According to HSE06, La2BiO5 (space group P21/c) has a formation energy of -2.53 eV per atom.

According to r2SCAN, a (101) slab of HfPdGa2 (space group Pnma) has a surface energy of 1.54 J/m².

At the RPBE level, a (01-12) slab of ordered ErTe0.5S0.5 (space group R3m) (remark: on the Er side of (01−12), next to Er) shows an energy of H2's fragments side by side in RPBE of -1.37 eV.

According to HSE06, a neutral O vacancy in Sr14Nb6O29 (space group P1) (O-rich) has a formation energy of 5.25 eV.

At the LDA level, Ni6InSi (space group P4/mmm) shows a theoretical band gap of 0.00 eV.

At the r2SCAN+rVV10 level, Mg2Pt3In (space group Cmmm) shows a theoretical band gap of 0.00 eV.

At the r2SCAN level, a (31-2) slab of Sr2PdTl3 (space group Cm) shows a surface energy of 0.62 J/m².

According to r2SCAN, Ca2HfO4 (space group Pbam) (species: H2O) has an energy given off on taking up H2O of 1.16 eV per molecule and a mass that the first step takes up as H2O of 5.6 %.

According to r2SCAN+rVV10, the (10-10) surface of WC-type ZrSe (space group P-6m2) has a surface energy of 1.71 J/m².

According to r2SCAN+rVV10, BaGa2GeSe6 (space group P1) has a volume of 26.6 Å³ per atom.

According to r2SCAN, a (116) slab of Pd4Cu3Si (space group I4/mmm) has a surface energy of 1.59 J/m².

At the the study of doping limits (r2SCAN, against HSE06's band edges) level, BaSe3 (space group P-42_1m) shows a n-type doping limit below the conduction-band bottom of 0.39 eV and a p-type doping limit above the valence-band top of -0.31 eV.

At the r2SCAN+rVV10 level, Sc3TiN4 (space group Cmmm) shows an elongation of the equilibrium shape of 1.04, a flatness of the equilibrium shape of 1, a mean surface energy of the equilibrium shape of 1.619 J/m², a formation energy of a 5 nm particle of -2.045 eV per atom and a sphericity of the equilibrium shape of 0.81.

At the r2SCAN level, a (111) slab of Y16CuZn7S32 (space group P-43m) shows a surface energy of 0.72 J/m².

According to r2SCAN+rVV10, Ag8Se (space group I4/mmm) has a shear modulus of 26 GPa and a Young's modulus of 73 GPa.

At the the study of a defect (r2SCAN+rVV10, against HSE06's band edges) level, a Ni interstitial (Ni_{i}) in WSe2 (space group P6_3/mmc) shows a defect's formation energy in mid-gap, under the growth that favours it of 1.11 eV and an interstitial's formation energy in mid-gap, from its element of 1.11 eV.